unsupported 6-cation-layer Hf0.5Zr0.5O2 (001) slab cleaved from the antipolar Pbca phase, indexed with a = 10.0 Å, b = 5.2 Å, c = 5.1 Å, alternating Hf/Zr layers, coverage of 2 H2O per 53 Å² surface cell on each side; r²SCAN+rVV10 (remark: not checked against measurements); (d_1,2 − d_bulk)/d_bulk for cation planes numbered from the surface (mean over both sides of the slab) -2.5 %; (d_2,3 − d_bulk)/d_bulk for cation planes numbered from the surface (mean over both sides of the slab) -0.1 %; (d_3,4 − d_bulk)/d_bulk for cation planes numbered from the surface (mean over both sides of the slab) -0.3 %
w-aluminum nitride, Ni_Al, most stable configuration of each charge state; HSE06 (remark: not checked against measurements); lowest principal value of the elastic dipole tensor for q = -1, EF = E_VBM (positive = expansive) -1.8 eV; middle eigenvalue of the elastic dipole tensor, charge state -1, EF at the valence band maximum (positive for lattice expansion) 8.2 eV; largest principal value of the elastic dipole tensor in charge state -1 with the Fermi level at the VBM (positive for lattice expansion) 10.3 eV
a 5-layer stack of MoS2 in AbA BcB CaC AcA CbC stacking, sites lettered from the bottom, anions in capitals; HSE06 on r²SCAN+rVV10 geometries (remark: not checked against measurements); CB edge position (K point) vs. top vacuum level -4.368 eV; layer 1 character of the conduction-band minimum (bottom layer = 1) 100 %; layer 2 character of the conduction-band minimum (bottom layer = 1) 0.00 %; layer 3 character of the conduction-band minimum (bottom layer = 1) 0.00 %; layer 4 character of the conduction-band minimum (bottom layer = 1) 0.00 %; layer 5 character of the conduction-band minimum (bottom layer = 1) 0.00 %
HfO2(-111) (monoclinic, hydroxylated, terminal OH 2.3/nm², bridging OH 2.3/nm²), band of the bend of OH bonded to two Hf (the lower in wavenumber of 2 such; 2 modes per cell) at the reacting site before the step O-H* + HfCl4 → O-HfCl3* + HCl, supercell cross-section 1.3 nm²; PBEsol (remark: not checked against measurements; rough, from few k-points); IR band intensity per simulation cell (sum over both field directions parallel to the surface) 280 km/mol
amorphous InGaZnO4 (cooled at 3 K/ps), Ga atom (neighbours O at 1.82, 1.84 and 1.96 Å; H at 1.72 and 1.76 Å; nearest metal Zn at 2.89 Å; 1.66 Å from the defect) at an O vacancy holding two H (charge 0; as two H on metals; the missing O was bonded to 2 In, 1 Ga and 1 Zn; nearest metals Ga at 1.7 Å, Zn at 2.0 Å, In at 2.2 Å, In at 2.6 Å and Zn at 3.3 Å); HSE06 on r²SCAN geometries (remark: such values missed their lab check; a learned potential made the glass); ⁷¹Ga quadrupole coupling C_Q (eQV_zz/h) -13.1 MHz; electric field gradient asymmetry parameter 0.80
SiMe3(OMe) adsorbed on Si0.5Ge0.5(100)-(2×1), with one H on each dimer atom, 0.82 intact molecules per nm²; r²SCAN+rVV10 (remark: one random arrangement of the alloy); minimum nonbonded O(ads)···Ge(surf) distance 3.45 Å
gas-phase reaction PH2(nPr) → PH2 + nPr; a collision-limit estimate on ωB97M(2)//PBE0-D3(BJ) (remark: not checked against measurements); log10 of an upper bound on the high-pressure rate constant in s⁻¹ at 200 °C -13.8; log10 of an upper bound on the high-pressure rate constant in s⁻¹ at 300 °C -8.0; log10 of an upper bound on the high-pressure rate constant in s⁻¹ at 400 °C -4.0
amorphous TiO2 film surface with an areal OH density of 4.1/nm², reaction Ru(tmm)(CO)3 → Ru(tmm)(CO)2* + CO (Ru(tmm)(CO)3 = tricarbonyl(trimethylenemethane)ruthenium) at a full inhibitor layer of acetic acid (bound by AcOH + OH* → C2H3O2* + H2O; 4.1 per nm²), simulation cell cross-section 1.46 nm²; ωB97M-V//r²SCAN+rVV10 (remark: not checked against measurements; an unconfirmed saddle; its electronic state is in doubt; one patch of a glass that a learned potential made); saddle-point energy relative to the isolated reactants 0.90 eV; activation energy from the adsorbed state 1.75 eV
Si in Fd-3m, Hf on Si's site at the coherent twin boundary on (111), charge 0; r²SCAN (VASP); Bader charge of Hf at the site nearest the fault plane 1.5 e; d_min(Hf–Si) at the site closest to the fault plane 2.574 Å; Hf off-site displacement (site nearest the fault plane) 0.03 Å; Bader charge of Hf far from the fault 1.5 e; d_min(Hf–Si) far from the fault 2.583 Å; distance of the Hf atom from its ideal site in the bulk-like region far from the fault 0.01 Å
the reaction Rh(CH3C(CH2)CH3)(PF3)2* → Rh(PF3)2* + CH3C(CH2)CH3* on Al/Rh-terminated RhAl(110); harmonic transition-state theory on rev-vdW-DF2 (remark: this method missed its lab check on barriers; no saddle was found on the path); log10 of the reverse reaction rate per site in s⁻¹ at unit coverages and 300 °C 9.1
adsorbed CH3CCHCCH2 on Al/Ir-terminated IrAl(110); RPBE//rev-vdW-DF2 (remark: the same calculation in rev-vdW-DF2 missed its lab check); reaction energy of formation from gaseous CH4 and gaseous H2 6.37 eV
amorphous WO3 with 4.1 OH/nm² (model of the native oxide on W), reaction Ru(EtCp)2 → Ru(EtCp)* + EtCp* (Ru(EtCp)2 = bis(ethylcyclopentadienyl)ruthenium), simulation cell cross-section 1.46 nm²; optB88-vdW//r²SCAN+rVV10 (remark: not checked against measurements; one patch of a glass that a learned potential made); ΔE_rxn (separated reactants → adsorbed products) 0.39 eV
H/Ge(111), neutral As atom on Ge's site, periodic surface cell, 1.25 nm²; r²SCAN+rVV10 (remark: this method missed its lab check); segregation energy from the eighth atomic layer to the top atomic layer (negative if favourable) 0.13 eV; segregation energy from the eighth atomic layer to the second atomic layer (negative if favourable) 0.07 eV; segregation energy from the eighth atomic layer to the third atomic layer (negative if favourable) 0.05 eV; segregation energy from the eighth atomic layer to the fourth atomic layer (negative if favourable) 0.03 eV; segregation energy from the eighth atomic layer to the top atomic layer, with that site's H gone to the gas as ½ H2 (negative if favourable) -1.03 eV
RuAl in Pm-3m, S migration by the interstitial mechanism, at the highest saddle for diffusion in three dimensions, S next to 4 Ru and 3 Al, host Ru displaced off the lattice sites; r2SCAN (remark: rough, from a coarse k-mesh); defect relaxation volume 21.7 Å3
cubic gallium arsenide, H_i–V_As pair, charge -1, spin 1/2, about C1 symmetry, nucleus: As with 4 Ga at 2.44 to 2.48 Å, 2.48 Å from the atom with the most spin; PBEsol on HSE06 geometries (remark: this charge is never the stable one); ⁷⁵As NQCC 23.0 MHz; net unpaired spin inside the atomic Voronoi polyhedron 0.053 electrons
H-covered 4H-SiC(0001) with bilayer steps, reaction H(g) + H* → H2(g) (abstraction by a radical) at a surface C atom at a step's edge, 2.62 nm² cell; transition-state theory on HSE06-D3(BJ)//r²SCAN+rVV10 (remark: r2SCAN+rVV10 missed its lab check on barriers); common logarithm of the barrier-crossing frequency per free site, in s⁻¹, from the gas at 1 Torr and 1100 °C 4.7; common logarithm of the barrier-crossing frequency per free site, in s⁻¹, from the gas at 1 Torr and 1350 °C 4.8; common logarithm of the barrier-crossing frequency per free site, in s⁻¹, from the gas at 1 Torr and 1600 °C 4.9
Ru(0001) with no preadsorbed species, band of the umbrella of CH3 bonded to N (mixed with the antisymmetric deformation of CH3 bonded to N; 7 modes per cell) at the reacting site after the step Hf(NMe2)4 → Hf(NMe2)3* + NMe2*, supercell cross-section 1.0 nm²; r²SCAN+rVV10 (remark: such values missed their lab check in r2SCAN+rVV10; the product may have lower forms); harmonic vibrational frequency of the band's lowest mode 1401 cm-1; ω_harm (highest mode of the band) 1446 cm-1
YAl3N4 in Cm, No. 8, Ru_Y, atomically ordered alloy; DD-RSH-CAM (remark: less sure for a partly filled d or f shell); (2+/+) thermodynamic transition level above the valence band edge 1.45 eV; (2+/+) thermodynamic transition level below the conduction band edge 2.82 eV; (+/0) thermodynamic transition level above the valence band edge 2.53 eV; (+/0) thermodynamic transition level below the conduction band edge 1.74 eV; (0/-) thermodynamic transition level above the valence band edge 3.21 eV; (0/-) thermodynamic transition level below the conduction band edge 1.05 eV
zinc-blende aluminum antimonide, Sn_Al, defect charge of +1; PBEsol; onsite force constant Φii of the tin atom along any direction 8.6 eV/Å²
quartz (silica) in P3221, No. 154, Zr_Si–P_Si pair, charge +1, atom: O with 1 P at 1.51 Å and 1 Zr at 2.03 Å, 1.5 Å from the defect; HSE06 ΔSCF on r²SCAN geometries (remark: such values missed their lab check); O 1s core-level shift relative to the perfect crystal 1.53 eV
bare TiN(100) surface, Cl atom (bonded to Si, and to Ti of the surface; one of 4 alike) of intact adsorbed SiCl4, 0.86 nm⁻² coverage; r²SCAN on r²SCAN+rVV10 geometries (remark: at best metastable, as a reacted form is lower); ground-state Bader charge of Cl -0.73 e; Bader charge of Cl with the core hole (hole charge included) -0.09 e; number of electrons gained by the adsorbate on core-hole formation from Bader analysis, which overestimates the charge transfer 0.76
Ti(0001) with one Ti atom 4.5 Å below the surface replaced by Sb; BEEF-vdW on rescaled rev-vdW-DF2 geometries (remark: the same calculation in rev-vdW-DF2 missed its lab check on pure metals; magnetic, but relaxed without spin); reaction energy of Sb-for-Ti substitution by SbH3 gas, with 3/2 H2(g) and solid Ti as by-products -2.55 eV
β-silicon nitride in P63/m, No. 176, N_i, total magnetization (μB): 1 for q = +2, 0 for q = +1; DD-r²SCAN (remark: such values missed their lab check); vertical emission energy for radiative capture of an electron by the defect in charge state +2 4.84 eV; vertical photoionization energy for hole emission from charge state +2 2.11 eV
iPr-dad adsorbed on Ni(111), iPr-dad: 1,4-diisopropyl-1,4-diazabutadiene; rev-vdW-DF2; ΔZPE of adsorption 0 eV; sum of net atomic Bader charges over the adsorbate -0.63 e; adsorption-induced work function shift Δφ for a surface area of 1.32 nm² per adsorbate -1.12 eV; largest harmonic frequency of the adsorbed species 3013 cm-1